Simulation summary

1. gas-phase reaction CoF3 → CoF2 + F: a collision-limit estimate on CCSD(T)//PBE0-D3(BJ) (remark: not checked against measurements; a large T1 diagnostic; the program warned about an electronic state) log10 of an upper bound on the high-pressure rate constant in s⁻¹ (200 °C) -16.6, log10 of an upper bound on the high-pressure rate constant in s⁻¹ (300 °C) -10.9, log10 of an upper bound on the high-pressure rate constant in s⁻¹ (400 °C) -6.9
2. the gas-phase reaction Ti(OMe)3(OSiMe3) → Ti(OMe)3 + OSiMe3: a collision-limit estimate on CCSD(T)//PBE0-D3(BJ) (remark: not checked against measurements) log10 of an upper bound on the high-pressure rate constant in s⁻¹ (200 °C) -33.3, log10 of an upper bound on the high-pressure rate constant in s⁻¹ (300 °C) -24.0, log10 of an upper bound on the high-pressure rate constant in s⁻¹ (400 °C) -17.4
3. gas-phase reaction LaCp2(OSiMe3) → LaCp2 + OSiMe3: a collision-limit estimate on ωB97M-V//PBE0-D3(BJ) (remark: not checked against measurements) log10 of an upper bound on the high-pressure rate constant in s⁻¹ (200 °C) -41.9, log10 of an upper bound on the high-pressure rate constant in s⁻¹ (300 °C) -31.1, log10 of an upper bound on the high-pressure rate constant in s⁻¹ (400 °C) -23.6
4. gas-phase reaction Hf(NEt2)(OMe)3 → Hf(OMe)3 + NEt2: a collision-limit estimate on r2SCAN-D4//PBE0-D3(BJ) (remark: not checked against measurements) log10 of an upper bound on the high-pressure rate constant in s⁻¹ (200 °C) -17.9, log10 of an upper bound on the high-pressure rate constant in s⁻¹ (300 °C) -11.3, log10 of an upper bound on the high-pressure rate constant in s⁻¹ (400 °C) -6.6
5. gas-phase reaction [Li(OtBu)]2 → 2 Li(OtBu): a collision-limit estimate on CCSD(T)//PBE0-D3(BJ) (remark: not checked against measurements) log10 of an upper bound on the high-pressure rate constant in s⁻¹ (200 °C) -8.7, log10 of an upper bound on the high-pressure rate constant in s⁻¹ (300 °C) -4.0, log10 of an upper bound on the high-pressure rate constant in s⁻¹ (400 °C) -0.7
6. gas-phase reaction La(C5Me5)3 → La(C5Me5)2 + C5Me5: a collision-limit estimate on r2SCAN-D4//PBE0-D3(BJ) (remark: not checked against measurements; the functionals disagree widely) log10 of an upper bound on the high-pressure rate constant in s⁻¹ (200 °C) -5.5, log10 of an upper bound on the high-pressure rate constant in s⁻¹ (300 °C) -0.5, log10 of an upper bound on the high-pressure rate constant in s⁻¹ (400 °C) 3.0